the product complex of the gas-phase ligand exchange TaH3(CH3O)2 + AlH3 → TaH4(CH3O) + AlH2(CH3O), singlet
functional: ωB97X-D3(BJ)
r_Al–O (bond formed during the reaction): 1.85 Å
Mayer bond order for the aluminum–oxygen bond established in the course of the reaction: 0.61

reactant complex of the gas-phase ligand exchange Ru(acac)2(CO)2 + Al(CH3)2Cl → Ru(acac)Cl(CO)2 + Al(acac)(CH3)2, singlet; acac: acetylacetonate
functional: ωB97X-D3(BJ)
r_Al–O (bond formed during the reaction): 1.95 Å
Mayer bond order for the aluminum–oxygen bond established in the course of the reaction: 0.48